First-principles data

Calculations on the band of the O-H stretch of weakly hydrogen-bonded OH bonded to Si (3 modes per cell) at the reacting site after the step O-H* + HfCl4 → O-HfCl3* + HCl on OH-terminated amorphous SiO₂ (4.1 OH nm⁻²) (cell area 1.5 nm²) with PBEsol (remark: one small patch, and a learned potential made the glass; the product may have lower forms) yield an average interatomic distance in the bonds that stretch of 0.980 angstrom.
With PBEsol, we obtain for the band of the antisymmetric C-H stretch of CH3 bonded to Si (2 modes per cell) at the reacting site after the step SiH3CH3(g) → SiH2CH3* + H* (at the two atoms of one dimer (bare Si and bare Ge)) on (2×1) reconstruction of clean Si(001) (cell area 2.4 nm²) (remark: the product may have lower forms) an average interatomic distance in the bonds that stretch of 1.103 angstrom.